Calculated properties

DFT-PBEsol run on LuScPCl in R3m, (11-20) surface, 5.7 Å film finished: mean nearest-neighbour distance = 2.583 Å, distance between the top and bottom atomic planes of the slab = 4.109 Å, shortest interatomic distance = 2.499 Å
DFT-PBEsol run on Pt, substitutional cobalt atom (Co_Pt), 1-in-27 replacement finished: density of states within about 0.4 eV of the Fermi energy = 1.503 states/eV per atom, degree of spin polarisation around EF = -9.27 %, net spin magnetic moment per cell = 4.311 μ_B, maximum local spin moment = 2.207 μ_B
DFT-r2SCAN run on Mg4ZnO5 in R-3m, neutral O vacancy (site 3 of 3), 40-atom cell finished: average outward displacement of the defect's nearest neighbors = 0.012 Å, maximum host-atom displacement = 0.013 Å
DFT-PBE run on trigonal Al₂NP in #156, (112̄0)-oriented surface, thickness t = 3.5 Å finished: calculated band-gap energy = 2.62 eV
rev-vdW-DF2 run on SnF4 in I4/mmm finished: enthalpy of formation = -2.44 eV per atom [observed: formation enthalpy -1188 kJ/mol (298.15 K)]
DFT (LDA) run on rhombohedral ordered Ge₀.₇₅Si₀.₂₅ in #160 finished: calculated Eg (direct) = 0.272 eV
HSE06@PBE run on orthorhombic AuNa₂Sb in #63 finished: calculated band-gap energy = 0.69 eV
DFT-PBE run on monoclinic GaRu₂P in #4, (100)-oriented surface, thickness t = 4.8 Å finished: surface energy γ = 1.33 J m⁻²
DFT-r2SCAN run on HfTiSe4 in C2/m (remark: doubtful: the gap is so narrow that the bands may be crossed or inverted) finished: calculated band-gap energy = 0.06 eV
AM05 run on Ge3Si3N8 in C2, neutral O interstitial, 28-atom cell finished: calculated largest energy gap near the Fermi level = 2.299 eV, calculated electronic gap between occupied and empty levels = 2.299 eV
DFT (LDA) run on rock salt GaAs in #225 (remark: doubtful) finished: density of states within about 0.4 eV of the Fermi energy = 0.482 states/eV per atom
PET-OMat-S (machine-learned potential) run on trigonal ordered Cd₀.₅Hg₀.₅Te in #156, (112̄0)-oriented surface, thickness t = 9.2 Å finished: surface energy γ = 0.11 J m⁻²